First-principles data

[RPBE//rev-vdW-DF2] cyclo[CH(CH3)CH2CH2CH2CH2]_ads → cyclo[C(CH3)CH2CH2CH2CH2]_ads + H_ads at the iridium (100) surface (remark: the reactant is unbound in this method, so this means little): reaction barrier measured from the adsorbed reactant = 0.93 eV
[rev-vdW-DF2] splitting of Co(PF3)2* into Co(PF3)* + PF3* on the mixed cobalt/silicon-terminated CoSi2(110) surface (remark: this method missed its lab check): reaction barrier measured from the adsorbed reactant = 0.39 eV
[rev-vdW-DF2] surface reaction RhO(chd)(ads) → RhO(ads) + chd(ads) on Rh(100), chd: 1,3-cyclohexadiene (remark: this method missed its lab check): reaction barrier measured from the adsorbed reactant = 0.44 eV
[RPBE//rev-vdW-DF2] BH3* → BH2* + H* on Mo(110) precovered with 2.7 N(CH3)2/nm², 1.12 nm² cell: reaction barrier measured from the adsorbed reactant = 0.26 eV, activation barrier for the back reaction starting from separately adsorbed products = 0.53 eV, TS energy shift, covered minus clean surface, gas-referenced = -0.08 eV
[optB88-vdW//rev-vdW-DF2] reaction Ru(C2H5)Cp(CO)2* → RuCp(CO)2* + C2H5* on Ru(0001) precovered with 5.0 C2H5 per nm², 1.59 nm² cell (remark: the same calculation in rev-vdW-DF2 missed its lab check on clean surfaces' barriers; the layer rearranges into a higher form than its reference, and a lower one may exist; the search may have missed a lower arrangement of the layer): reaction barrier measured from the adsorbed reactant = 0.78 eV
[optB88-vdW//rev-vdW-DF2] the reaction CH2CHCH* → CHCHCH* + H* on Al/Cu-terminated θ-CuAl2(101) (remark: the same calculation in rev-vdW-DF2 missed its lab check; the surface itself rearranges): reaction barrier measured from the adsorbed reactant = 1.24 eV
[rev-vdW-DF2] MoOI4* → MoOI3* + I* on the Mo/Si-terminated (110) surface of tetragonal MoSi2 (remark: this method missed its lab check): reaction barrier measured from the adsorbed reactant = 0.18 eV, Ea,app (from the gas-phase reactant) = -6.35 eV
[rev-vdW-DF2] surface decomposition of HCN* to CH* + N* on the Al termination of NiAl(100) (remark: this method missed its lab check): reaction barrier measured from the adsorbed reactant = 1.35 eV, Ea,app (from the gas-phase reactant) = -1.10 eV